First-principles data

amorphous SiO₂ with 4.1 F/nm², ligand transfer F* + BBr3 → Br* + BFBr2, which hands Br to a top Si atom (originally bonded to 3 O and 1 F), 1.45 nm² cell by r2SCAN+rVV10 (remark: not checked against measurements; one patch of a glass that a learned potential made; the surface is metastable, as it has a lower form) => adsorption energy of the reactant in the initial state, negative when bound -0.51 eV, E_rxn, isolated reactants to isolated products -0.03 eV, reaction energy with products still adsorbed, relative to the separated reactants -0.43 eV, E_des(product) 0.40 eV
(0001) surface of β-Si₃N₄ terminated by NH₂ (6.0 nm⁻²) and NH (6.0 nm⁻²), etch step (*N)2SiF2 + PF3(g) → (*N)SiF3 + *N(PF2) (PF3 breaking the Si-N back bond; once the site has reacted with 1 HF; the site also has a dative bond to *NH2), 1.50 nm² cell by rev-vdW-DF2//r2SCAN+rVV10 (remark: not checked against measurements) => energy of adsorption before reaction (negative = favourable) -0.39 eV
Ge(100)-(2×1):H, one H per surface dimer atom, reaction Ge-H* + Zr(NMe2)4 → Ge-NMe2* + ZrH(NMe2)3 (ligand's swap with surface hydrogen), 1.28 nm² cell by ωB97M-V//r2SCAN+rVV10 (remark: not checked against measurements) => ΔE_ads before reaction (negative if bound) -0.81 eV, energy of reaction between isolated reactants and isolated products 0.73 eV, energy change from separated reactants to products still adsorbed on the surface -0.56 eV, energy required to desorb the gaseous product 1.29 eV